DFT results

CrPt6V (P-6m2, No. 187) by MACE-MPA-0 (machine-learned potential) → G_VRH 78.11 GPa, Young's modulus (Voigt–Reuss–Hill average) 210.8 GPa, elastic constant C11 408.2 GPa, elastic constant C12 190.9 GPa, elastic constant C13 146.9 GPa, elastic constant C33 335.1 GPa
AgNi3Pt2 (Cm, No. 8) by SevenNet-0 (machine-learned potential) → G_VRH 53.44 GPa, Young's modulus (Voigt–Reuss–Hill average) 146.7 GPa, Poisson's ratio from the Hill-averaged bulk and shear moduli 0.372, speed of sound (longitudinal, polycrystalline) 4.400 km/s, transverse acoustic velocity vT in polycrystalline form 1.983 km/s, Debye temperature from elastic constants 278.1 K
AsCu2LaP (Cmmm, No. 65) by PET-OMat-S (machine-learned potential) → G_VRH 34.40 GPa, Young's modulus (Voigt–Reuss–Hill average) 91.37 GPa, ω_max(Γ) of the simulation cell 273.1 cm^-1, total energy with respect to the Cmcm-ordered phase 0.834 meV per atom, Poisson's ratio from the Hill-averaged bulk and shear moduli 0.328, speed of sound (longitudinal, polycrystalline) 4.423 km/s
Mo4Nb (C2/m, No. 12) by MACE-MPA-0 (machine-learned potential) → G_VRH 103.1 GPa, Young's modulus (Voigt–Reuss–Hill average) 277.3 GPa, Poisson's ratio from the Hill-averaged bulk and shear moduli 0.345, speed of sound (longitudinal, polycrystalline) 6.669 km/s, transverse acoustic velocity vT in polycrystalline form 3.243 km/s, Debye temperature from elastic constants 429.1 K [lab value: Nb0.2Mo0.8 (alloy, bcc, Im-3m): Debye temperature = 461 K (calorimetric)]
AsClTe (P3m1, No. 156) by DFT-LDA → G_VRH 22.32 GPa, Young's modulus (Voigt–Reuss–Hill average) 55.82 GPa, elastic constant C11 90.04 GPa, elastic constant C12 22.82 GPa, elastic constant C13 21.59 GPa
Cd2MgSe5Sn2 (R-3m, No. 166) by SevenNet-l3i5 (machine-learned potential) → G_VRH 22.57 GPa, Young's modulus (Voigt–Reuss–Hill average) 59.77 GPa, elastic constant C11 84.34 GPa, elastic constant C12 41.03 GPa, elastic constant C13 43.53 GPa, elastic constant C33 84.82 GPa
AsGaNi5 (P4/mmm, No. 123) by SevenNet-0 (machine-learned potential) → G_VRH 49.16 GPa, Young's modulus (Voigt–Reuss–Hill average) 135.7 GPa, elastic constant C11 221.6 GPa, elastic constant C12 158.4 GPa, elastic constant C13 178.8 GPa, elastic constant C33 236.1 GPa
Ba3Fe2O9Pb (P-3m1, No. 164) by SevenNet-l3i5 (machine-learned potential) (remark: not the ground state) → G_VRH 55.27 GPa, Young's modulus (Voigt–Reuss–Hill average) 143.0 GPa, elastic constant C11 194.9 GPa, elastic constant C12 80.52 GPa, elastic constant C13 73.64 GPa, elastic constant C33 196.2 GPa
As2Pb2Po2S3 (P-3m1, No. 164) by DFT-LDA → G_VRH 26.11 GPa, Young's modulus (Voigt–Reuss–Hill average) 66.60 GPa, elastic constant C11 105.2 GPa, elastic constant C12 30.38 GPa, elastic constant C13 32.43 GPa, elastic constant C33 59.17 GPa
GaGeV4 (P4/mmm, No. 123) by PET-MAD-S 1.6 (machine-learned potential) → G_VRH 69.78 GPa, Young's modulus (Voigt–Reuss–Hill average) 183.3 GPa, elastic constant C11 214.9 GPa, elastic constant C12 157.1 GPa, elastic constant C13 115.5 GPa, elastic constant C33 267.4 GPa
MnMoNi2Ti4 (P4/mmm, No. 123) by SevenNet-l3i5 (machine-learned potential) → G_VRH 43.24 GPa, Young's modulus (Voigt–Reuss–Hill average) 120.1 GPa, elastic constant C11 240.0 GPa, elastic constant C12 156.7 GPa, elastic constant C13 147.5 GPa, elastic constant C33 229.7 GPa
Pd2SbSc (Fm-3m, No. 225) by MACE-MPA-0 (machine-learned potential) (remark: doubtful: the cell is unstable against strain in DFT) → G_VRH 19.62 GPa, Young's modulus (Voigt–Reuss–Hill average) 55.73 GPa, elastic constant C11 119.2 GPa, elastic constant C12 115.9 GPa, elastic constant C44 57.70 GPa, Poisson's ratio from the Hill-averaged bulk and shear moduli 0.421
AsIn8P3Pb2 (Pm, No. 6) by PET-MAD-S 1.6 (machine-learned potential) → G_VRH 19.27 GPa, Young's modulus (Voigt–Reuss–Hill average) 51.01 GPa, Poisson's ratio from the Hill-averaged bulk and shear moduli 0.324, speed of sound (longitudinal, polycrystalline) 3.237 km/s, transverse acoustic velocity vT in polycrystalline form 1.652 km/s, Debye temperature from elastic constants 187.9 K
AlBMn (C2/m, No. 12) by PET-OMat-S (machine-learned potential) → G_VRH 108.0 GPa, Young's modulus (Voigt–Reuss–Hill average) 262.9 GPa, Poisson's ratio from the Hill-averaged bulk and shear moduli 0.217, speed of sound (longitudinal, polycrystalline) 7.819 km/s, transverse acoustic velocity vT in polycrystalline form 4.699 km/s, Debye temperature from elastic constants 706.7 K
CuAl3P2Se2 (P-4m2) by MACE-MPA-0 (machine-learned potential) → G_VRH 32.37 GPa, Young's modulus (Voigt–Reuss–Hill average) 84.94 GPa, elastic constant C11 131.2 GPa, elastic constant C12 32.67 GPa, elastic constant C13 61.15 GPa, elastic constant C33 105.2 GPa
Al2GaInN4 (C2/m, No. 12) by r²SCAN → G_VRH 154.3 GPa, Young's modulus (Voigt–Reuss–Hill average) 380.3 GPa, Poisson's ratio from the Hill-averaged bulk and shear moduli 0.232, speed of sound (longitudinal, polycrystalline) 8.369 km/s, transverse acoustic velocity vT in polycrystalline form 4.941 km/s
Cu5Mo (Cmmm, No. 65) by EAM (force field) (remark: doubtful: it relaxed to a cell whose proportions differ from the given one's by over 8%) → G_VRH 35.07 GPa, Young's modulus (Voigt–Reuss–Hill average) 96.72 GPa, Poisson's ratio from the Hill-averaged bulk and shear moduli 0.379, speed of sound (longitudinal, polycrystalline) 4.589 km/s, transverse acoustic velocity vT in polycrystalline form 2.025 km/s, Debye temperature from elastic constants 286.6 K
Cs2Te5 (C2/m, No. 12) by PET-OMAD-S (machine-learned potential) → G_VRH 8.23 GPa, Young's modulus (Voigt–Reuss–Hill average) 21.26 GPa, Poisson's ratio from the Hill-averaged bulk and shear moduli 0.291, speed of sound (longitudinal, polycrystalline) 2.276 km/s, transverse acoustic velocity vT in polycrystalline form 1.235 km/s, Debye temperature from elastic constants 120.2 K
CdHg3S3Te (R3m, No. 160) by Stillinger-Weber (force field) → G_VRH 23.70 GPa, Young's modulus (Voigt–Reuss–Hill average) 62.73 GPa, elastic constant C11 92.99 GPa, elastic constant C12 42.65 GPa, elastic constant C13 40.78 GPa, elastic constant C33 98.71 GPa
Cd3HgS8Zn4 (R3m, No. 160) by PET-OMat-S (machine-learned potential) → G_VRH 23.42 GPa, Young's modulus (Voigt–Reuss–Hill average) 61.94 GPa, elastic constant C11 91.59 GPa, elastic constant C12 39.95 GPa, elastic constant C13 37.62 GPa, elastic constant C33 111.1 GPa
Al2C3MgNb6 (Cc, No. 9) by PET-MAD-S 1.6 (machine-learned potential) → G_VRH 97.62 GPa, Young's modulus (Voigt–Reuss–Hill average) 242.6 GPa, ω_max(Γ) of the simulation cell 648.9 cm^-1, energy per atom referenced to the Cm-ordered phase with 67% unlike pairs 0.022 meV per atom, Poisson's ratio from the Hill-averaged bulk and shear moduli 0.242, speed of sound (longitudinal, polycrystalline) 6.784 km/s
Ca2Pt9Sr (R-3m, No. 166) by MACE-MPA-0 (machine-learned potential) → G_VRH 54.49 GPa, Young's modulus (Voigt–Reuss–Hill average) 144.5 GPa, elastic constant C11 208.0 GPa, elastic constant C12 99.52 GPa, elastic constant C13 96.16 GPa, elastic constant C33 249.6 GPa
C6H12N4O8Ge (P-1) by r2SCAN+D3(BJ) → G_VRH 3.17 GPa, Young's modulus (Voigt–Reuss–Hill average) 8.55 GPa, Poisson's ratio from the Hill-averaged bulk and shear moduli 0.348
CuF6Y (R-3, No. 148) by GGA-PBEsol → G_VRH 22.89 GPa, Young's modulus (Voigt–Reuss–Hill average) 48.62 GPa, elastic constant C11 41.23 GPa, elastic constant C12 -11.85 GPa, elastic constant C13 19.24 GPa, elastic constant C33 69.30 GPa